DFT results

Crystal; Space group; Theory; Width of the hyperbolic frequency range [eV]; Mean imaginary part of the interband dielectric function from 800 to 2500 nm
La₃ScAl₈; P3m1, trigonal; r²SCAN; 0.00; 45
Sr₂Ag₄GaSn₃; P-4m2, tetragonal; r²SCAN; 0.00; 30
MgNi3Zn4; P4/mmm; r²SCAN; 0.00; 28
Sr2Ca4Sb3F2; I4/mmm; r2SCAN+rVV10; 0.08; 3.9